Computed values

## dehydrated a-SiO2 (strained, exposed Si sites, 1.4 free OH nm⁻²), N atom (in C6H16NSi; bonded to 2 C and Si) of reacted SiH3(NiPr2) (split into C6H16NSi (on O) and H (on Si)), surface concentration Γ = 0.69 nm⁻²
r2SCAN+rVV10 results
remark: one small patch, and a learned potential made the glass; the surface is metastable, as it has a lower form; other products may be lower
bond length N-C: 1.47 Å
bond length N-Si: 1.69 Å
height above the adsorbate-free surface's top heavy atom: 1.4 Å

## Ru(0001), with a quarter layer of O in hcp hollows (2×2), N atom (bonded to C and N, and to Ru of the surface) of intact adsorbed 1,2,4-triazole, coverage 0.99 per nm²
r2SCAN+rVV10 results
bond length N-C: 1.34 Å
bond length N-N: 1.35 Å
bond length N-Ru (to the surface): 2.14 Å
height above the adsorbate-free surface's top heavy atom: 1.0 Å